Simulation summary

* α-alumina, interstitial ruthenium atom (Ru_i), charge +1, spin 1/2, about Ci symmetry, nucleus: O with 4 Al at 1.86 to 2.06 Å and 1 Ru at 2.23 Å, 2.23 Å from the atom with the most spin, mean of 2 alike: hybrid DFT (HSE06) (remark: the sign means little, as η is near 1) eQV_zz/h at the ¹⁷O nucleus 1.49 MHz, electric field gradient asymmetry parameter 0.92
* HZO (space group Pc), fluorine–tungsten complex (FO–WHf), polar orthorhombic phase, Hf and Zr in alternate (001) planes, charge 0, spin 3/2, on the O site with 2 Hf and 1 Zr at a mean 2.11 Å, about C1 symmetry, nucleus: O with 2 Zr at 2.01 to 2.14 Å and 1 W at 2.06 Å, 2.06 Å from the atom with the most spin: DD-PBE0 on HSE06 geometries (remark: the sign means little, as η is near 1) eQV_zz/h at the ¹⁷O nucleus -2.12 MHz
* monoclinic hafnium oxide (space group P21/c), scandium–tungsten complex (ScHf–WHf), charge 0, spin 1/2, about C1 symmetry, nucleus: O with 1 W at 1.92 Å and 2 Hf at 2.15 to 2.18 Å, 1.92 Å from the atom with the most spin: hybrid DFT (HSE06) (remark: the sign means little, as η is near 1) eQV_zz/h at the ¹⁷O nucleus -2.52 MHz, electric field gradient asymmetry parameter 0.95
* B1 magnesium oxide, nitrogen–vacancy complex (NO–VMg), charge +1, spin 1, about Cs symmetry, nucleus: O with 6 Mg at 2.07 to 2.15 Å, 3.95 Å from the atom with the most spin, mean of 2 alike: r²SCAN on HSE06 geometries eQV_zz/h at the ¹⁷O nucleus 0.54 MHz, Voronoi spin population of the atom 0.004 electrons